Calculated properties

MgCdZn2O4 (space group P3m1, No. 156) / HSE06@PBE / calculated smallest direct gap: 1.947 eV
Al4P2AsSb (space group R3m, No. 160), substitutional Ge on the Sb site (Ge(Sb)), 1-in-4 replacement / MACE-MPA-0 (machine-learned potential) / substitution energy: 0.40 eV
ScVAs2Br2 (space group Pm), sheet, 1 layer / r2SCAN meta-GGA (remark: doubtful) / ionization potential: 5.29 eV
B20 NiSi, substitutional Al on the Ni site (Al(Ni)), 12.5% Al substitution / r2SCAN meta-GGA / density of states within about 0.4 eV of the Fermi level: 0.400 states/eV per atom
wurtzite MgO (space group P63mc, No. 186), (11-20) surface, 8.3-Å-thick slab / revPBE+D3(BJ) / ionization potential: 5.26 eV [experiment: MgO (Fm-3m): ionisation energy = 6.7 eV (MIES)]
Sb2Se2Te (space group R3m, No. 160) / HSE06@PBE (remark: doubtful: the step to a band edge, which was taken from another method's bands, may not hold here) / calculated smallest direct gap: 0.216 eV
BiSbS3, 2D sheet / GGA-PBE / ionization potential: 5.95 eV
GaAl2P3 (space group P3m1, No. 156), (11-20) surface, 3.9-Å-thick slab / GGA-PBE / mean distance to the nearest neighbour: 2.301 Å / distance between the film's outermost nuclei: 2.326 Å / shortest distance between two atoms: 2.299 Å